[r²SCAN+rVV10] amorphous SiO2 with 4.1 OH per nm², reaction O-H* + HfCpCl3 → O-HfCl3* + CpH (HfCpCl3 = trichloro(cyclopentadienyl)hafnium) at a full inhibitor layer of bis(dimethylamino)dimethylsilane (bound by SiMe2(NMe2)2 + H* → SiC4H12N* + C2H7N; 2.1 per nm²), less one molecule per cell,, 1.45 nm² cell (remark: one patch of a glass that a learned potential made; the reference layer relaxed to a lower form; the slab has a lower form): reacting H-C distance at the transition state = 1.34 Å, reacting Hf-O distance at the transition state = 2.16 Å, reacting O-H distance at the transition state = 1.32 Å, reacting Hf-C distance at the transition state (shortest of 5) = 2.49 Å, reacting Hf-C distance at the transition state (longest of 5) = 3.35 Å
[r²SCAN+rVV10] amorphous Si₃N₄ surface with 4.3 NH₂ nm⁻² and 4.3 NH nm⁻², reaction N-H* + Hf(MeCp)2Me2 → N-Hf(MeCp)2Me* + CH4 (Hf(MeCp)2Me2 = dimethylbis(methylcyclopentadienyl)hafnium) at a full inhibitor layer of acetic acid (bound by AcOH + NH2* → C2H3O2* + NH3; 4.3 per nm²), less one molecule per cell,, 1.16 nm² periodic slab model (remark: one patch of a glass that a learned potential made; the slab has a lower form): reacting H-C distance at the transition state = 1.22 Å, reacting Hf-N distance at the transition state = 3.43 Å, reacting N-H distance at the transition state = 1.61 Å, reacting Hf-C distance at the transition state = 2.46 Å